Computed values

DD-RSH-CAM gives Nb_Al in cubic AlP a nearest-neighbour Nb–P distance, charge state +2 of 2.40 Å, a niobium displacement from the lattice site in the +2 charge state of 0.09 Å, a nearest-neighbour Nb–P distance, charge state +1 of 2.42 Å, a niobium displacement from the lattice site in the +1 charge state of 0.08 Å, a nearest-neighbour Nb–P distance, charge state 0 of 2.45 Å and a niobium displacement from the lattice site in the 0 charge state of 0.05 Å.